First-principles data

Compound & Case & Theory & Remark & Nuclear quadrupole coupling constant C_Q of ⁷¹Ga [MHz] \\
\hline
low-density amorphous InGaZnO$_4$ (4.75 g/cm³) & Ga atom (bonded to 4 O; 3.84 Å from the defect) at an O vacancy (charge 0; the missing O was bonded to 1 In and 2 Ga; nearest metals In at 1.6 Å, Ga at 1.6 Å, Ga at 2.5 Å, Ga at 3.3 Å and Ga at 3.6 Å) & HSE06 on r2SCAN geometries & such values missed their lab check; a learned potential made the glass; includes a lasting rearrangement of the glass & -19.6 \\